Simulation summary

[HSE06] SrO3 [Aea2]: computed E_gap = 4.54 eV
[HISS+SOC] Sn2Ge3Se4Te [Cm], (010) facet, slab thickness = 8.2 Å: computed E_gap = 1.23 eV
[HSEsol] Ca3N2 [P-3m1]: computed E_gap = 2.69 eV; vs experiment: Ca3N2 (α, anti-bixbyite, Ia-3): band gap = 1.55 eV
[HSE06] Ti5Ru3, thin film exposing the (110) face, ~9 Å thick, outermost Ru replaced by Ni: computed E_gap = 0.00 eV
[PBEsol] Tl3SeF [P2_1/m], (100) facet, slab thickness = 15.2 Å: computed E_gap = 0.52 eV
[HISS] W6Se3S [Amm2]: computed E_gap = 0.00 eV
[r2SCAN] BaH4O2Br2 [C2/c], (001) facet, slab thickness = 15.2 Å: computed E_gap = 5.14 eV
[HSE06] MgYHgTl [Imm2]: computed E_gap = 0.00 eV
[HSE06] PtAg, thin film exposing the (110) face, thickness ≈ 8 Å, indexed as {100} in the underlying cubic cell, Cu substituted for the outermost Ag: computed E_gap = 0.00 eV
[r2SCAN] SrSn2As2 [R-3m]: computed E_gap = 0.00 eV
[r2SCAN] SrPdAl3 [I4mm]: computed E_gap = 0.00 eV
[HSE06] Rb2CuAuCl2Br4 [I4/mmm], (100) facet, slab thickness = 14.8 Å: computed E_gap = 1.16 eV
[r2SCAN] Pt8In [I4/mmm], (100) facet, slab thickness = 12.6 Å: computed E_gap = 0.00 eV
[HSE06+D3(BJ)] GaAl2Te3 [C2/m]: computed E_gap = 1.99 eV
[SG4] ScTaCo2Bi2 [Pmn2_1], (010) facet, slab thickness = 8.6 Å (remark: doubtful: the gap is so narrow that the bands may be crossed or inverted): computed E_gap = 0.07 eV
[PBEsol] Cu2GaBSe3S [Pm]: computed E_gap = 0.00 eV